We ran r²SCAN+rVV10 on hexagonal LaZn$_5$(11-21) grown on cubic TiRu(100) and found that its work of separation (WoS) is 3.79 J/m², its shortest interatomic distance across the interface is 2.54 angstrom and its ΔΦ (LaZn$_5$ relative to TiRu) is -0.0571 eV.
We ran r²SCAN+rVV10 with HSE06 band edges on a film of β-Zr$_2$N$_2$S(0001) on palmierite-type Sr$_3$V$_2$O$_8$(0001) and found that its valence band step from Sr$_3$V$_2$O$_8$ to Zr$_2$N$_2$S is 2.77 eV and its conduction band step from Sr$_3$V$_2$O$_8$ to Zr$_2$N$_2$S is -1.03 eV.
We ran r²SCAN+rVV10 on Fm-3m Cu(100) on Fd-3m Si(100), fit 3 and found that its shortest interatomic distance across the interface is 2.32 angstrom and its interface dipole potential step ΔV is -0.295 eV.
We ran r²SCAN with HSE06 band edges on the GaAs(100)/Eu interface (remark: this method failed a lab check: a barrier's change between two contacts on one III–V crystal; this method failed a lab check: a barrier's change between two nitrides or other such compounds on Si or Ge) and found that its electron barrier height is 0.370 eV and its hole barrier height is 0.855 eV.
We ran r²SCAN+rVV10 with HSE06 band edges on W(110) on ZrSiO4(100) (zircon structure) and found that its electron barrier height is 1.92 eV.
When cubic CoSi$_2$(111) deposited on zircon-type NbBO$_4$(100) is calculated with r²SCAN+rVV10 with HSE06 band edges (remark: this method failed a lab check: a barrier's change between two metals on one substrate), the electron barrier height is 0.427 eV and the hole barrier height is 3.88 eV.
When Fm-3m ZrN(100) on Fm-3m CoSi2(111), fit 2 is calculated with r²SCAN+rVV10, the work of separation (WoS) is 2.53 J/m², the shortest interatomic distance across the interface is 2.12 angstrom and the ΔΦ (ZrN relative to CoSi$_2$) is -3.08 eV.
We ran r²SCAN+rVV10 with HSE06 band edges on R-3 BaSnF6(11-20) on P63/mmc MoTe2(0001) and found that its valence band step from MoTe$_2$ to BaSnF$_6$ is -5.97 eV and its conduction band step from MoTe$_2$ to BaSnF$_6$ is 0.570 eV.
When Pd(111) in contact with rock salt-structured NaCl(110) is calculated with r²SCAN+rVV10, the equilibrium interfacial distance d$_0$ is 2.52 angstrom.
We ran r²SCAN+rVV10 on hexagonal TaSi$_2$(10-10) grown on cubic NaCl(100) and found that its shortest interatomic distance across the interface is 2.54 angstrom and its interface dipole potential step ΔV is 1.37 eV.
We ran r²SCAN+rVV10 on monolayer MoS$_2$ on a Pb(111) electrode and found that its rigid work of separation is 0.448 J/m², its monolayer–substrate separation is 3.23 angstrom, its WF of the contact is 3.85 eV and its E$_{vac}$(with sheet) − E$_{vac}$(without sheet) is 0.690 eV.
When a bilayer with MgAl$_2$Se$_4$ on top of ZrSe$_3$ is calculated with r²SCAN+rVV10 with HSE06 band edges, the conduction band step from ZrSe$_3$ to MgAl$_2$Se$_4$ is 1.31 eV.
We ran r²SCAN+rVV10 on rhombohedral GeTe(11-20) grown on cubic LaAlO$_3$(110) and found that its work of separation (WoS) is 0.576 J/m², its shortest interatomic distance across the interface is 1.93 angstrom and its interface dipole potential step ΔV is 0.844 eV.
When bcc Nb(110) grown on tetragonal TeO$_2$(101), coincidence cell 2 is calculated with r²SCAN+rVV10, the shortest interatomic distance across the interface is 1.94 angstrom and the interface dipole potential step ΔV is 0.220 eV.
We ran r²SCAN+rVV10 on Pm-3m SrHg(100) on I-4 InPS4(100) (remark: this method failed a lab check: work of separation) and found that its work of separation (WoS) is 2.02 J/m².
When a film of hexagonal Ba$_4$Ta$_2$O$_9$(0001) on hexagonal perovskite Ba$_5$Ta$_4$O$_{15}$(0001) is calculated with r²SCAN+rVV10 with HSE06 band edges, the valence band step from Ba$_5$Ta$_4$O$_{15}$ to Ba$_4$Ta$_2$O$_9$ is 0.159 eV and the conduction band step from Ba$_5$Ta$_4$O$_{15}$ to Ba$_4$Ta$_2$O$_9$ is 1.41 eV.